Calculated properties

CsRbHOBr (P1), using the CsRbHOCl cell parameters by DFT-PBEsol -> calculated band gap 3.16 eV
intermetallic AgCu (Pm-3m) by hybrid DFT (HSE06) -> calculated band gap 0.00 eV